tetragonal TiCoAgAl (space group #99) / SCAN / formation enthalpy -0.3 eV per atom
TaMoS4 (space group R3m) / optB88-vdW / formation enthalpy -1.3 eV per atom
orthorhombic Li3GeC2 (space group #44) / PET-MAD-S 1.6 (machine-learned potential) / formation enthalpy 0.3 eV per atom
Au3In3Sb2 (space group Pmm2) / MACE-MPA-0 (machine-learned potential) / formation enthalpy -0.1 eV per atom
monoclinic Al2GeSiO7 (space group #8) / LDA (remark: doubtful: it includes the strain energy of another functional's geometry) / formation enthalpy -2.9 eV per atom
trigonal HfV3Nb2N6 (space group #156) / r²SCAN+SOC (remark: doubtful: it includes the strain energy of another functional's geometry) / formation enthalpy -1.2 eV per atom
BaAlGaO3F2 (space group P-62c) / SevenNet-0 (machine-learned potential) / formation enthalpy -2.9 eV per atom
monoclinic Pt2AgCu3 (space group #6) / r²SCAN+rVV10 (remark: doubtful: it includes the strain energy of another functional's geometry) / formation enthalpy -0.1 eV per atom
tetragonal PbZnGeSe4 (space group #82) / PBEsol / formation enthalpy -0.3 eV per atom
trigonal BAl5N5As (space group #156) / rVV10 / formation enthalpy -1.0 eV per atom
orthorhombic Ta2WGe6 (space group #21) / LDA / formation enthalpy -0.2 eV per atom
orthorhombic ordered Ta0.25Nb0.75N (space group #65) / PBE / formation enthalpy -1.0 eV per atom
AsBiO4 (space group Cmcm) / WC (remark: doubtful: it includes the strain energy of another functional's geometry) / formation enthalpy -1.2 eV per atom [measured: AsBiO4 (phase not stated): formation enthalpy -795.21 kJ/mol (298.15 K)]
trigonal BeCdO2 (space group #156) / PBE / formation enthalpy -1.6 eV per atom
tetragonal ordered Ca0.5Ba0.5SnO3 (space group #123) / r2SCAN / formation enthalpy -2.4 eV per atom
LaYAl2O6 (space group Imm2) / r2SCAN (remark: doubtful: it includes the strain energy of another functional's geometry) / formation enthalpy -3.7 eV per atom
orthorhombic Co3Ag3Sn2 (space group #25) / PBE / formation enthalpy 0.2 eV per atom
Y4Sc2InGaN8 (space group Pm) / r2SCAN (remark: doubtful: it includes the strain energy of another functional's geometry) / formation enthalpy -1.5 eV per atom
monoclinic ordered Hf0.5Zr0.5O2 (space group #12) / WC (remark: doubtful: it includes the strain energy of another functional's geometry) / formation enthalpy -3.5 eV per atom
tetragonal copper peroxide (CuO2) (space group #136) / MACE-MPA-0 (machine-learned potential) / formation enthalpy -0.3 eV per atom
monoclinic TaVSe5 (space group #6) / PBE / formation enthalpy -0.4 eV per atom
C5SiN8 (space group I-4) / PET-OMat-S (machine-learned potential) / formation enthalpy 0.5 eV per atom
AgAuO (space group Cmme) / PBEsol (remark: doubtful) / formation enthalpy 0.0 eV per atom
rhombohedral ordered Mg0.5Zn0.5Te0.25Se0.75 (space group #160) / PBE / formation enthalpy -0.8 eV per atom